Computed values

Q: What does r2SCAN+U give for CoNaCs2F6 (space group C2/m)?
A: The mean Bader charge (Cs) is 0.92 e, the mean Bader charge (Na) is 0.90 e, the mean Bader charge (Co) is 1.97 e and the mean Bader charge (F) is -0.79 e.

Q: What does r2SCAN+U give for MoTaCrO6 (space group C2/c)?
A: The mean Bader charge (Cr) is 1.87 e, the mean Bader charge (Ta) is 3.00 e, the mean Bader charge (Mo) is 2.45 e and the mean Bader charge (O) is -1.22 e.

Task: estimate the DFT-r2SCAN result for CuW2P3 (space group C2/m).
Answer: mean Bader charge (W) 1.02 e, mean Bader charge (Cu) 0.31 e and mean Bader charge (P) -0.79 e

Task: estimate the DFT-r2SCAN result for HfTi4S8 (space group R-3m).
Answer: mean Bader charge (Hf) 2.14 e, mean Bader charge (Ti) 1.74 e and mean Bader charge (S) -1.14 e

Task: estimate the r2SCAN+U result for Cu2BiO4 (space group Fddd).
Answer: mean Bader charge (Bi) 2.14 e, mean Bader charge (Cu) 1.19 e and mean Bader charge (O) -1.13 e

Q: What does r2SCAN+rVV10 give for Ag3KRb2P2 (space group R-3m)?
A: The mean Bader charge (Rb) is 0.73 e, the mean Bader charge (K) is 0.81 e, the mean Bader charge (Ag) is -0.10 e and the mean Bader charge (P) is -0.99 e.

Task: estimate the r2SCAN+rVV10 result for WCs6Cl12 (space group R-3).
Answer: mean Bader charge (Cs) 0.87 e, mean Bader charge (W) 2.44 e and mean Bader charge (Cl) -0.64 e

Q: What does DFT-r2SCAN give for Eu6ReO12 (space group R-3)?
A: The mean Bader charge (Eu) is 2.00 e, the mean Bader charge (Re) is 3.10 e and the mean Bader charge (O) is -1.26 e.

Q: What does DFT-r2SCAN give for Au2Pd6Zr (space group P4_2/mnm)?
A: The mean Bader charge (Zr) is 1.89 e, the mean Bader charge (Pd) is -0.18 e and the mean Bader charge (Au) is -0.41 e.

Task: estimate the DFT-r2SCAN result for Fe14ZnSi (space group P4/mmm).
Answer: mean Bader charge (Fe) 0.03 e, mean Bader charge (Zn) -0.09 e and mean Bader charge (Si) -0.36 e

Q: What does DFT-r2SCAN give for AlAu6Ag (space group P4/mmm)?
A: The mean Bader charge (Ag) is 0.26 e, the mean Bader charge (Au) is -0.33 e and the mean Bader charge (Al) is 1.72 e.

Q: What does DFT-r2SCAN give for SnZn6Y12 (space group Im-3)?
A: The mean Bader charge (Y) is 1.19 e, the mean Bader charge (Zn) is -1.79 e and the mean Bader charge (Sn) is -2.55 e.

Task: estimate the r2SCAN+U result for ZnCr2VO6 (space group P1).
Answer: mean Bader charge (Zn) 1.37 e, mean Bader charge (Cr) 1.89 e, mean Bader charge (V) 2.18 e and mean Bader charge (O) -1.22 e

Q: What does r2SCAN+rVV10 give for PaAg3Cl8 (space group C222)?
A: The mean Bader charge (Ag) is 0.60 e, the mean Bader charge (Pa) is 2.65 e and the mean Bader charge (Cl) is -0.56 e.

Q: What does r2SCAN+U give for tetragonal perovskite potassium chromium trifluoride?
A: The mean Bader charge (K) is 0.90 e, the mean Bader charge (Cr) is 1.59 e and the mean Bader charge (F) is -0.83 e.

Task: estimate the r2SCAN+rVV10 result for silver tungsten sulfide (space group I-42m).
Answer: mean Bader charge (Ag) 0.43 e, mean Bader charge (W) 1.73 e and mean Bader charge (S) -0.65 e

Q: What does DFT-r2SCAN give for Ni4Pu (space group C2/m)?
A: The mean Bader charge (Pu) is 1.25 e and the mean Bader charge (Ni) is -0.31 e.

Task: estimate the DFT-r2SCAN result for Zn3Pt12Co (space group P4/mmm).
Answer: mean Bader charge (Co) 0.80 e, mean Bader charge (Pt) -0.27 e and mean Bader charge (Zn) 0.81 e

Q: What does DFT-r2SCAN give for Zn9Au2Sr (space group I4_1/amd)?
A: The mean Bader charge (Sr) is 1.37 e, the mean Bader charge (Au) is -1.07 e and the mean Bader charge (Zn) is 0.09 e.

Task: estimate the DFT-r2SCAN result for CuP4N7 (space group Pmn2_1).
Answer: mean Bader charge (Cu) 0.68 e, mean Bader charge (P) 3.62 e and mean Bader charge (N) -2.16 e

Task: estimate the DFT-r2SCAN result for Zr2MnNa3Se6 (space group C2/m).
Answer: mean Bader charge (Na) 0.86 e, mean Bader charge (Mn) 1.18 e, mean Bader charge (Zr) 1.98 e and mean Bader charge (Se) -1.29 e

Task: estimate the DFT-r2SCAN result for BeIrAcN (space group P4/nmm).
Answer: mean Bader charge (Ac) 1.96 e, mean Bader charge (Ir) -1.50 e, mean Bader charge (Be) 1.61 e and mean Bader charge (N) -2.08 e

Q: What does DFT-r2SCAN give for Pd5Ba2Si4 (space group Fmmm)?
A: The mean Bader charge (Ba) is 1.30 e, the mean Bader charge (Pd) is -0.80 e and the mean Bader charge (Si) is 0.34 e.

Q: What does DFT-r2SCAN give for ScBaF6 (space group R-3m)?
A: The mean Bader charge (Ba) is 1.78 e, the mean Bader charge (Sc) is 2.24 e and the mean Bader charge (F) is -0.67 e.